Computed values

Compound, System, Method, Remark, ECN_av(Ti), Mean Ti–ligand bond length [Å], Mean net atomic charge of Ti from Bader analysis [e], Average change in bond vectors far from the dopants [Å]
vacuum-separated Hf0.5Zr0.5O2 (101) slab containing 6 cation planes and constructed from the tetragonal structure (space group P42/nmc), "indexed on a 3.6 × 3.6 × 5.2 Å cell, Hf and Zr in alternate planes, with 2 H2O taken up on each face, doped with 1 Ti for Hf per 45 Å² cell, dopants in the second cation layer at the face with the higher vacuum level before doping", r2SCAN+rVV10, not checked against measurements, 4.1, 1.885, 2.31, 0.01